Computed values

Fm-3m BaO(100) on P63mc InN(10-10)
functional: r2SCAN+rVV10
work of separation: 1.06 J/m²
shortest distance across: 2.18 Å
interface dipole: -2.70 eV

bcc Nb(110) on orthorhombic CrSBr(001)
functional: r2SCAN+rVV10
remark: this method failed a lab check: work of separation
work of separation: 0.81 J/m²

Fm-3m Ca(110) on Cm ScAl3N4(010) [wurtzite (11-20)]
functional: r2SCAN+rVV10
remark: this method failed a lab check: work of separation
work of separation: 1.49 J/m²

LaGa$_{0.75}$Al$_{0.25}$O$_3$/BiAlO$_3$ heterojunction, strained to BiAlO$_3$ (001)
functional: a dielectric-dependent hybrid+SOC
remark: this method failed a lab check: barrier for electrons
electron barrier from the first layer into the second: -1.401 eV

ZrRh$_3$ in contact with 3C-SiC(001)
functional: r²SCAN
interface energy: 1.46 J/m²

amorphous Al$_2$O$_3$/Ba$_3$Al interface
functional: r²SCAN
remark: a learned potential made the glass
work function of the parted electrode: 2.340 eV

MoSSe monolayer (Se side down) contacted by Td-WTe$_2$
functional: r2SCAN+rVV10
unrelaxed work of separation: 0.276 J/m²
spacing: 3.521 Å
work function of the contact: 4.436 eV
change of vacuum level on adding the sheet: 0.832 eV

InAs/Mg$_{0.0625}$Zn$_{0.9375}$Te heterojunction, strained to InAs (110)
functional: HSE06+SOC
remark: this method failed a lab check: barrier for electrons
electron barrier from the first layer into the second: 1.547 eV

RuZn$_3$ in contact with 6H-SiC(000-1)
functional: r²SCAN
interface energy: 1.30 J/m²

rocksaline MgMoN$_2$(0001) on tetragonal BaCu$_2$O$_2$(100)
functional: r2SCAN+rVV10
work of separation: 2.18 J/m²
shortest distance across: 1.87 Å
interface dipole: 0.57 eV

amorphous La$_{0.6}$Y$_{0.4}$O$_{1.5}$ in contact with GaN
functional: r2SCAN with hybrid band edges
remark: a learned potential made the glass
hole barrier: 0.272 eV

crystalline Ti3ZrC4 on amorphous ZrO2 with 4.5 O/nm² between them
functional: r2SCAN with HSE06 band edges
remark: a learned potential made the glass; doubtful
hole barrier: 4.328 eV

tetragonal AgInSe$_2$(110) on tetragonal AlInAs$_2$(112) [zincblende (110)], coincidence cell 2
functional: r2SCAN+rVV10
work of separation: 1.24 J/m²
shortest distance across: 2.41 Å
interface dipole: 0.15 eV

Ti(0001)/4H-SiC(0001) contact with an interfacial H interstitial, 3.05×10¹⁴ per cm²
functional: HSE06
remark: the contact is strongly strained; an idealized interface; the same calculation in r2SCAN failed its lab check on Si and Ge
energy relative to the main interface site (as an interstitial, in the interface): 0.00 eV
energy relative to the main interface site (as an interstitial, in the interior of Ti): 0.12 eV

WSSe monolayer (Se side down) contacted by ZrSiS
functional: r2SCAN+rVV10
unrelaxed work of separation: 0.294 J/m²
spacing: 3.40 Å
work function of the contact: 4.863 eV
change of vacuum level on adding the sheet: 0.708 eV

fcc Cu(111) on orthorhombic LaAsTe(101)
functional: r2SCAN+rVV10
shortest distance across: 2.57 Å
interface dipole: 1.13 eV